CHCHCH on tetragonal WSi2(112) with Si termination by RPBE//rev-vdW-DF2 (remark: the same calculation in rev-vdW-DF2 missed its lab check) => energy of formation from CH4(g) and H2(g) 3.92 eV
[TiF3(H2O)3]⁺(aq) + F⁻(aq) ⇌ [TiF4(H2O)2](aq) + H2O by r²SCAN-D4/SMD//B3LYP-D4 with no outer waters (remark: the same calculation in ωB97M-V/SMD missed its lab check; the method's mean absolute error on like measurements is 8.8 log units) => log10 of the complex formation constant at 25 °C 27.3
reduced-density amorphous InGaZnO4 (ρ = 5.53 g cm⁻³), Zn atom (bonded to 4 O; 2.40 Å from the defect) at interstitial H (charge +1; as a hydroxyl; nearest metals Zn at 2.4 Å, In at 2.6 Å, In at 2.7 Å, Ga at 2.9 Å and In at 3.4 Å) by HSE06 on r²SCAN geometries (remark: such values missed their lab check; a learned potential made the glass; includes a lasting rearrangement of the glass) => QCC C_Q for Zn-67 28.1 MHz
bare amorphous Al2O3, reaction Al* + 3 HCl(g) + 2 PMe3(g) → Al vacancy holding 3 H + AlCl3(PMe3)2(g) at a top Al atom (originally bonded to 3 O), 1.11 nm² cell by r²SCAN+rVV10 (remark: not checked against measurements; one patch of a glass that a learned potential made) => energy of the overall reaction per atom removed -4.63 eV
amorphous WSi2 with one added Ta atom, initially placed in the largest voids and relaxed, averaged over sites by r2SCAN (remark: a learned potential made the glass) => Bader charge of Ta at the saddle point of the lowest-barrier hop 0.93 e, Bader atomic volume of Ta at the saddle point of the lowest-barrier jump 14.9 Å^3, Ta magmom at the transition state of the easiest hop 0.0 μ_B, shortest interatomic distance to Ta at the saddle point of the minimum-barrier jump 2.50 angstrom
Ge_Sc in ScSi(010) (Sc termination, depth 4.8 Å), axes c < a < b by RPBE on rescaled rev-vdW-DF2 geometries (remark: the same calculation in rev-vdW-DF2 missed its lab check on pure metals; run without spin, though it may be magnetic) => energy to replace one scandium atom with germanium using the elemental solids as reservoirs 3.03 eV
H interstitial in an amorphous In-Zn mixed oxide (In:Zn = 2:1 by moles of metal), S2 (168-atom structural model) by HISS + transition-state theory with r²SCAN prefactors (remark: a learned potential made the glass; the activation energy is too high, to judge by measurements) => log₁₀(D / cm² s⁻¹) in charge state +1 at 100 °C -20.1, log₁₀(D / cm² s⁻¹) in charge state +1 at 200 °C -15.9, log₁₀(D / cm² s⁻¹) in charge state +1 at 300 °C -13.2, log₁₀(D / cm² s⁻¹) in charge state +1 at 400 °C -11.3
a-HfO2 slab with 6.7 surface OH per nm², reaction C5H7O2* + H* → Hacac at a full inhibitor layer of acetylacetone (enol) (bound by Hacac + OH* → C5H7O2* + H2O; 3.3 per nm²), 1.19 nm² supercell by ωB97M-V//r²SCAN+rVV10 (remark: r2SCAN+rVV10 missed its lab check on layers' densities and losses; one patch of a glass that a learned potential made) => energy barrier 1.68 eV, reaction energy ΔE, products in the adsorbed state 1.26 eV, E_rxn, separated final state 2.98 eV, E_des of the gaseous product 1.73 eV
gas-phase dissociative ionization e⁻ + GaH3(thf) → GaH3 + THF⁺ + 2 e⁻, thf: tetrahydrofuran by ωB97M-V//ωB97X-D3(BJ) (remark: not checked against measurements) => thermodynamic energy threshold E_thr at 0 K 9.93 eV
H atom in an interstitial position near the boundary between nitrided SiO2 and 4H-SiC polar faces, in a-SiO2 at a distance of 3.5 Å from interface 1, where the 4H-SiC (0001) Si face meets nitrided SiO2, attached to 1 C when q = +1 and 1 Si when q = -1 by HISS (remark: one site in one model; its depth differs with its charge; the same calculation in HSE06 missed its lab check) => effective Hubbard correlation energy U of the defect at charge 0 -3.13 eV
a single Ru adatom on Cu(100) with Zr in a quarter of its top layer by RPBE (remark: the same calculation in r2SCAN+rVV10 missed its lab check on metal adatoms; a lower site may have been missed; the adatom is metastable, as it's lower once it enters or rearranges the surface; probably depends on the cell's size; the added element's arrangement is assumed) => adatom adsorption energy, E_ads = E(slab+atom) − E(slab) − E(atom) -5.076 eV
Ca-Si co-doped wurtzite GaN with 25% Ca and 25% Si on the cation sites, zero external stress, single Ga24Ca12Si12N48 SQS cell, concerted ferroelectric switching via layered hexagonal geometry by r²SCAN+rVV10 => transition-state volume per cation 24.13 Å^3, axial ratio c/a of the saddle-point configuration 1.427, calculated E_gap (at the transition state) 1.18 eV